DFT results

We ran HSE06+D3(BJ) on Ga3In5Se7Te (space group Pm) and found that its formation energy is -0.57 eV per atom.